First-principles data

crystal  symmetry  system  theory  remark  transition level above valence band (0/-1) [eV]  transition level below conduction band (0/-1) [eV]
InScCu2O4  P-3m1  Cu antisite on the Sc site (CuSc)  hybrid DFT (HSE06)  further charges may be stable  0.19  1.92